DFT results

crystal & symmetry & case & functional & remark & result \\
\hline
amorphous indium-gallium oxide (1:1 In:Ga) & - & O atom (bonded to 3 In and 1 Ga at 1.83 to 2.58 Å), defect-free quenched configuration #3 & r²SCAN & such values missed their lab check; a learned potential made the glass & ¹⁷O QCC (C_Q) -3.23 MHz; quadrupolar asymmetry parameter η$_Q$ 0.83 \\
H_i near the a-HfO$_2$/a-SiO$_2$ interface & - & within amorphous HfO$_2$, 5.5 Å off interface 2, attached to 1 O in charge state q = +2, to 3 Hf in charge state q = -1 & r²SCAN & one site in one model; the same calculation in HSE06 missed its lab check & Fermi level above the amorphous HfO$_2$ VBM at which charge states +1 and -1 have equal formation energy 3.16 eV \\
gallium nitride (GaN) & - & nearest-neighbor H$_{i}$–P$_{N}$ pair, charge +1, Cs symmetry, local vibrational mode: the 4th highest of 6 found about its light atoms, in a phonon gap & r²SCAN & the structure may be metastable in r2SCAN & fraction of the mode's kinetic energy localized on the defect's H atom 0.35; modal KE fraction (N neighbour, 1.02 Å from defect H) 0.31; fractional contribution to the mode kinetic energy from a P atom in the neighbourhood of the defect 0.10; fractional contribution to the mode kinetic energy from a Ga atom in the neighbourhood of the defect 0.07; fractional contribution to the mode kinetic energy from a Ga neighbour 1.88 Å away from the H of the defect 0.02; tilt of the defect H atom's oscillation direction away from the c-axis 90 ° \\
gas-phase reaction ZnH2 → ZnH + H & - & - & a collision-limit estimate on CCSD(T)//PBE0-D3(BJ) & not checked against measurements & log₁₀ of the upper-bound high-pressure-limit rate coefficient in s⁻¹ at 200 °C -20.7; log₁₀ of the upper-bound high-pressure-limit rate coefficient in s⁻¹ at 300 °C -14.2; log₁₀ of the upper-bound high-pressure-limit rate coefficient in s⁻¹ at 400 °C -9.6 \\
Si0.5Ge0.5(100)-(2×1), with one H on each dimer atom & - & etch step (*Ge)(*GeH)(*Si)SiH + H2O(g) → (*GeH)(*Si)SiH(OH) + *GeH (H2O breaking the Si-Ge back bond), at the Si that starts bonded to H at 1.49, Si at 2.36, Ge at 2.40 and Ge at 2.45 Å, whose 2.40 Å bond breaks, 1.22 nm² cell & HSE06-D3(BJ)//r2SCAN+rVV10 & r2SCAN+rVV10 missed its lab check on barriers; one random arrangement of the alloy & E$_a$ (from the adsorbed state) 1.48 eV; transition state energy E$_{TS}$ referenced to the free reactants 1.25 eV; ΔE‡_rev 1.06 eV; overall reaction barrier, taken as the greatest climb from any state to one after it 1.48 eV \\
freestanding ZrO$_2$ membrane with (111) faces and 8 cation layers, derived from the polar oIII polymorph (Pca2_1) & - & polarization along c, 1 OH⁻ adsorbed on the positive surface and 1 H⁺ on the negative surface per 46 Å² cell & r2SCAN+rVV10 & not checked against measurements & layer-averaged bond length for cation layer 7 (layer 1 at the positive polar face) 2.147 Å; layer-averaged bond length for cation layer 8 (layer 1 at the positive polar face) 2.125 Å \\
symmetric cleavage of gas-phase C$_2$N$_2$ to give CN + CN & - & parent molecule: cyanogen & ωB97M-V//ωB97X-D3(BJ) & not checked against measurements; unsure, as CCSD(T) disagrees & BDE at 0 K 6.36 eV \\
niobium carbide (NbC) & Fm$\bar{3}$m & γ-line for a rigid shift of 1/6[$\bar{1}$$\bar{1}$2] on the (111) plane & LDA on r2SCAN geometries & not checked against measurements & unstable stacking-fault energy, relaxed only along the normal 1757 mJ/m²; γ-surface energy at the full slip vector, atoms relaxed only perpendicular to the slip plane 823 mJ/m² \\
amorphous InGaZnO4 of low density (4.75 g/cm³) & - & Zn atom (bonded to 4 O at 1.85 to 2.03 Å), defect-free, quenched sample 7 & HSE06 on r2SCAN geometries & such values missed their lab check; a learned potential made the glass & ⁶⁷Zn NQCC (C_Q) -30.3 MHz \\
Si3Ge (P-4m2) with Ga on 3.12% of the Ge sites (3.8×10²⁰ cm⁻³) & - & ordered alloy, periodic array of neutral dopants, at the undoped r2SCAN lattice, no spin-orbit coupling & TASK on r2SCAN geometries & not checked against measurements & energy of the conduction valley at 0.33 of the way from Γ to Z relative to the band edge (undoped host) 0.254 eV; change on doping in the energy of the conduction valley at 0.33 of the way from Γ to Z relative to the band edge -0.007 eV \\
substitutional Ge on the Si site 0.6 Å below the Ni-terminated δ-Ni$_2$Si(100) surface & - & b < a < c setting & rev-vdW-DF2 & - & h_Ge above the clean-surface top atomic plane -0.07 Å; Ge displacement from the ideal lattice site 0.53 Å; shortest Ge–Ni distance 2.32 Å; Ge Bader charge 0.15 e; largest atomic displacement in the host lattice 0.10 Å \\
bare Si(001)-2×1 & - & band of the wag of AsH2 bonded to Ge (one mode per cell) at the reacting site after the step AsH3(g) → AsH2* + H* (at neighbouring atoms of two dimers in one row (bare Ge and bare Ge)), 2.4 nm² supercell & GGA-PBEsol & not checked against measurements; the product may have lower forms; rough, from few k-points & integrated IR absorption intensity per cell, summed over both in-plane polarisations 84 km/mol \\
reaction CoCl2(g) + H2O(g) → Co(s) + 1/2 O2(g) + 2 HCl(g) & - & - & RPBE//rev-vdW-DF2 & this method missed its lab check, putting depositions too far uphill & E$_{elec}$(products) − E$_{elec}$(reactants) 1.43 eV; reaction free energy at 200 °C with each gas at 1 bar 1.16 eV; reaction free energy at 300 °C with each gas at 1 bar 1.14 eV; reaction free energy at 400 °C with each gas at 1 bar 1.12 eV \\
a-HfO$_2$/a-InGaZn$_4$O$_7$ stack & - & Zn atom (bonded to 4 O at 1.97 to 2.07 Å; 6.1 Å into the amorphous InGaZn4O7 from the interface) in a stack & PBEsol ΔSCF on HSE06 geometries & atoms' shifts narrowly missed their lab check; one small model of the interface & ΔE$_B$(Zn 2p) referenced to the average line position inside the a-InGaZn$_4$O$_7$ layer 0.30 eV; Zn 2p XPS shift (initial-state part, referenced to the average peak position inside the amorphous InGaZn$_4$O$_7$ film) 0.21 eV; final-state screening component of the Zn 2p XPS shift from the mean line in the bulk-like region of the amorphous InGaZn$_4$O$_7$ 0.09 eV \\
titanium nitride (TiN) & Fm$\bar{3}$m & stretched along [221], otherwise unconstrained & r²SCAN & - & true stress in tension at 1% strain 4.64 GPa; true stress in tension at 2.5% strain 11.3 GPa; true stress in tension at 5% strain 21.6 GPa; true stress in tension at 7.5% strain 30.9 GPa; true stress in tension at 10% strain 38.9 GPa; true stress in tension at 12.5% strain 45.5 GPa \\
step in which adsorbed CH$_2$CO and adsorbed O react to give adsorbed CHCO and adsorbed OH on Ir(111) & - & - & optB88-vdW//rev-vdW-DF2 & not checked against measurements & energy change of the surface reaction, each species adsorbed on its own 0.03 eV \\
non-crystalline HfO$_2$ with 6.7 surface OH groups per square nanometer & - & inhibitor layer of butyltrihydroxysilane (bound by Si(nBu)(OH)3 + OH* → SiC4H11O3* + H2O), 1.19 nm² surface unit cell & rev-vdW-DF2//r2SCAN+rVV10 & r2SCAN+rVV10 missed its lab check on layers' densities and losses; one patch of a glass that a learned potential made; sensitive to the site; some protons have moved & areal density at saturation (limit: no sites left, or further molecules bound more than 1.3 eV less strongly than the first) 4.2 molecules per nm² \\
N$_2$H$_4$* → 2 NH$_2$* step on Ru(0001) bearing an adlayer of 5.9 NH/nm² & - & 1.02 nm² surface supercell & optB88-vdW//rev-vdW-DF2 & the same calculation in rev-vdW-DF2 missed its lab check on clean surfaces' barriers; any barrier to entering the layer is left out & transition-state level on the energy profile, with the gas-phase reactant as zero -0.98 eV \\
aqueous equilibrium [Cu(NH3)2]⁺ + NH3 + H2O ⇌ [Cu(NH3)3(H2O)]⁺ & - & - & ωB97M-V/SMD//B3LYP-D4 with 12 explicit outer waters & this method missed its lab check; the method's mean absolute error on like measurements is 1.8 log units & log10 K$_{assoc}$ at T = 25 °C 2.1; standard free energy of reaction (ΔG°_r, 25 °C) -11.8 kJ mol⁻¹ \\
silica (SiO$_2$) & P3$_1$21 & α-quartz structure, uniaxial strain perpendicular to the (10$\bar{1}$0) plane, in-plane lattice parameters fixed & r²SCAN & - & dilatation at 15% applied strain in tension 15.0 %; dilatation at 18% applied strain in tension 18.0 %; dilatation at 21% applied strain in tension 21.0 %; dilatation at 21.8% applied strain in tension 21.7 %; dilatation at 22.5% applied strain in tension 22.5 %; dilatation at 24% applied strain in tension 24.0 % \\
amorphous In-Ga-Zn-O (In:Ga:Zn = 1:4:1) & - & Zn atom (neighbours O at 1.92, 1.94, 2.03 and 2.40 Å; nearest metal Ga at 2.94 Å; 2.0 Å from the defect) at an O vacancy (charge +1; the missing O was bonded to 1 In, 2 Ga and 1 Zn; nearest metals Ga at 1.7 Å, Zn at 2.0 Å, Ga at 2.3 Å, In at 2.4 Å and Ga at 3.5 Å) & HSE06 on r2SCAN geometries & not checked against measurements; a learned potential made the glass; the isotropic part lacks core polarization; this form is never the stable one in HSE06 & contact hyperfine coupling to the Zn-67 nucleus 76.5 MHz; principal ⁶⁷Zn HFCC (smallest in magnitude) 68.4 MHz; intermediate-magnitude ⁶⁷Zn A-tensor principal component 69.4 MHz; principal ⁶⁷Zn hyperfine coupling constant of largest magnitude 91.6 MHz \\
gaseous Mg(NH2)(NEt2) & - & name: amido(diethylamido)magnesium & ωB97M-V//ωB97X-D3(BJ) & - & N 2p contribution to the orbital from which the electron is removed in vertical ionisation 76 %; H 1s contribution to the orbital from which the electron is removed in vertical ionisation 18 %; rms radius of the orbital vacated by ionization without geometry relaxation 1.5 Å \\
H_i in a-In-Ga-Zn-O (In:Ga:Zn = 2:3:1) & - & 174-atom model no. 6, E$_F$ = E$_{CBM}$, chemical potential from ½H$_2$ & DD-PBE0 & a learned potential made the glass; the activation energy is too high, to judge by measurements & formation energy of the most stable site plus percolation barrier for migration, charge +1 0.91 eV \\
gas-phase dissociative electron attachment e⁻ + ZnMe(OtBu) → Zn(OtBu)⁻ + CH3 & - & - & B2GP-PLYP-D3(BJ)//ωB97X-D3(BJ) & not checked against measurements & reaction threshold energy from thermochemistry at 0 K 1.52 eV \\